When the reaction O-[C3H9Si]* + Hf(NMe2)4 → O-Hf(NMe2)3* + [C3H9Si]NMe2 (Hf(NMe2)4 = tetrakis(dimethylamido)hafnium) at a full inhibitor layer of (dimethylamino)trimethylsilane (bound by SiMe3(NMe2) + H* → SiC3H9* + C2H7N; 2.7 per nm²) on a-Al2O3 (7.2 OH/nm²) (surface cell area 1.11 nm², p = 10 Pa) is calculated with transition-state theory on rev-vdW-DF2//r2SCAN+rVV10 (remark: not checked against measurements; from a constrained structure, not a true saddle; one patch of a glass that a learned potential made; the slab has a lower form; the true top may be higher; with estimated vibrations), the log10(k/s⁻¹) from the adsorbed state at 250 °C is -12.9.
We ran harmonic transition-state theory on r2SCAN+rVV10//rev-vdW-DF2 on the reaction between the adsorbates Ti(N(CH3)2)2Cl2 and AlH2 that leaves Ti(N(CH3)2)2Cl and AlH2Cl bound to the aluminum-terminated (110) face of gamma-TiAl (remark: the same calculation in rev-vdW-DF2 missed its lab check on barriers; a bond is so stretched that an adsorbate may be little more than its pieces; the slab's lower magnetic state isn't used) and found that its 300 °C reverse rate constant per site at unit coverages, log10(k/s⁻¹) is 4.0.
We ran RPBE//r2SCAN+rVV10 on the ligand transfer F* + AlCl(CH3)2 → Cl* + AlF(CH3)2, which hands Cl to a top Si atom (originally bonded to 3 O and 1 F) on amorphous SiO2 with 4.1 F per nm² (1.45 nm² cell) (remark: r2SCAN+rVV10 missed its lab check on barriers; a higher saddle may lie on the way; one patch of a glass that a learned potential made) and found that its Ea from the adsorbed state is 0.68 eV, its ΔETS (relative to the separated reactants) is 0.81 eV and its overall energy barrier, desorption included (largest energy rise from any state to any later state) is 0.81 eV.
When an O atom (neighbours Ga at 1.81 Å (which has 4 O), Ga at 2.03 Å (6 O), In at 2.20 Å (5 O)) in In-Ga-O in the amorphous phase (In:Ga at. ratio 1:5) (undefected host, quenched structure no. 1) is calculated with r2SCAN ΔSCF (remark: not checked against measurements; a learned potential made the glass), the ΔBE(O 1s) relative to the O mean in the defect-free film is -0.19 eV.
When an O atom (bonded to 4 Zn; 3.66 Å from the defect) at interstitial H (charge +1; as a hydroxyl; nearest metals Zn at 2.3 Å, Zn at 2.4 Å, Zn at 2.5 Å, Zn at 2.6 Å and In at 2.7 Å) in amorphous mixed oxide of indium, gallium and zinc in the atomic proportions 1:1:4 is calculated with HSE06 on r2SCAN geometries (remark: such values missed their lab check; a learned potential made the glass), the oxygen-17 quadrupolar coupling C_Q is 2.08 MHz.
We ran hybrid DFT (HSE06) on low-density amorphous InGaZnO4 (5.24 g/cm³) with one O atom replaced by N (on a host O site, original nearest neighbours Ga (1.81 Å), Ga (1.85 Å) and Zn (2.01 Å)) (remark: a learned potential made the glass; not checked against measurements, and a related check on crystals missed; one site in one model; may include the glass's own relaxation; includes a lasting rearrangement of the glass) and found that its (+/-) thermodynamic transition level above the valence band edge is 1.54 eV.
When Na occupying an interstitial site at the IDB* polarity inversion boundary parallel to (10-10) in GaN (space group P63mc, #186) (in the q = +1 charge state) is calculated with PBEsol on r2SCAN geometries (remark: not checked against measurements), the segregation energy for the most stable site in the planar fault, with negative values meaning binding is -1.123 eV.
When layered hexagonal AlN co-doped with 16.7 cat% Ca and 16.7 cat% Si, held flat (fully relaxed Al32Ca8Si8N48 supercell, one special quasi-random structure) is calculated with DFT (r2SCAN) (remark: not checked against measurements), the total energy relative to the wurtzite structure is 329.3 meV per formula unit.
When interstitial O in Al3Ti (space group I4/mmm) (D022 structure) is calculated with LAK + defect scattering theory (remark: not checked against measurements), the average residual resistivity per at.% over crystal directions, dilute limit is 20.9 μΩ cm per at.%.
When gaseous SiClI2 (name: chlorodiiodosilyl radical) is calculated with binary-encounter-Bethe (BEB) theory on Hartree-Fock orbitals with an ωB97M-V threshold (remark: not checked against measurements), the total electron-impact ionization cross section at 10 eV is 0.271 Å², the total electron-impact ionization cross section at 12 eV is 1.36 Å², the total electron-impact ionization cross section at 15 eV is 4.09 Å², the total electron-impact ionization cross section at 20 eV is 8.31 Å², the total electron-impact ionization cross section at 30 eV is 13.1 Å² and the total electron-impact ionization cross section at 50 eV is 16.0 Å².
We ran PBEsol on HSE06 geometries on a Ge self-interstitial (Ge_{i}) in Ge-I (at the measured lattice, charge +1, spin 1/2, about Cs symmetry, nucleus: Ge with 4 Ge at 2.41 to 2.55 Å, part of the defect and with the most spin) (remark: this charge is never the stable one; the isotropic part lacks core polarization) and found that its a_iso(⁷³Ge) is -48.3 MHz and its uniaxial part (A∥ − A_iso)/2 of the Ge-73 hyperfine tensor is -14.6 MHz.
When a surface Si atom (bonded to 3 Co, and to N of the adsorbate; 0.2 Å above the adsorbate-free surface's top heavy atom) beside intact adsorbed Ta(NMe2)5 on bare CoSi2(111), ending in a Si-Co-Si trilayer (coverage 0.91 per nm²) is calculated with r2SCAN+rVV10 (remark: at best metastable, as a reacted form is lower), the Si-Co bond length (min) is 2.30 Å, the maximum bond distance r_max(Si–Co) is 2.37 Å and the distance from surface Si to the bonded N atom of the adsorbate is 1.95 Å.
We ran DFT (r2SCAN) on the Ni adatom on Ni/Si-terminated fluorite NiSi2(110) (unreconstructed) (remark: not checked against measurements; this ideal face wouldn't be stable in equilibrium) and found that its harmonic TST attempt frequency for the [-110] hop is 0.37 THz and its size of the imaginary frequency along the reaction coordinate at the transition state, migration along [-110] is 2.8 THz.
When the ligand transfer O* + SO2Cl2 → O-SO2Cl* + Cl*, which hands Cl to a top Mo atom (originally bonded to 6 O) on pristine α-MoO3(010) (1.29 nm² slab cell) is calculated with rev-vdW-DF2//r2SCAN+rVV10 (remark: not checked against measurements; the slab may be too thin), the adsorption energy E_ads prior to reaction, with negative values for exothermic adsorption is -0.27 eV and the reaction energy from the separated reactants to the product is 0.58 eV.
We ran r2SCAN+rVV10 on polar o-ZrO2 co-doped with cation-site V (12.5%) and anion-site N (6.25%) (fully relaxed Zr28V4O60N4 supercell, one special quasi-random structure) (remark: the polar phase is strongly distorted; a more distorted form of the stress-free polar phase is lower) and found that its mean Bader charge on V atoms is 2.20 e, its mean Bader charge on Zr atoms is 2.68 e, its mean Bader charge on O atoms is -1.32 e and its mean Bader charge on N atoms is -1.23 e.
When a W vacancy (v_{W}) in W (space group Im-3m, #229) is calculated with DFT (r2SCAN) (remark: this method missed its lab check on diffusion in compounds, but not in pure metals), the migration barrier is 1.88 eV and the activation energy of diffusion, formation plus migration is 5.50 eV.